Computed values

Task: estimate the PBEsol result for random substitution of niobium by silicon in niobium disilicide (No. 180) (12.2 per 100 lattice sites, or 37% of the Nb sites) (remark: the lattice partly rebuilt itself on relaxing).
Answer: typical Nb–Nb nearest-neighbor distance 3.24 Å, typical nearest-neighbor distance from Nb to Si 2.59 Å and typical Si–Si nearest-neighbor distance 2.45 Å